| compound | case | method | remark | energy relative to the polar form [meV per 5-atom cell] |
|---|---|---|---|---|
| an α-In2Se3-type monolayer of Ga2S3 | at -1% biaxial strain, in a form with sixfold metals and the middle anion off-centre, on the polar form's lattice | DFT-PBEsol | not checked against measurements | 117.88 |
| monolayer of In2SSe2 adopting the α-In2Se3 structure, layer sequence Se–In–S–In–Se from top to bottom | in a form with sixfold metals and the middle anion off-centre, on its own relaxed lattice | DFT (LDA) | not checked against measurements | 3.09 |
| α-In2Se3-type GaInS3 QL, atomic order S-Ga-S-In-S (bottom first) | AbBaC-stacked polar form on its own relaxed lattice, the reference polar form having its fourfold metal below | DFT-PBEsol | not checked against measurements | 4.08 |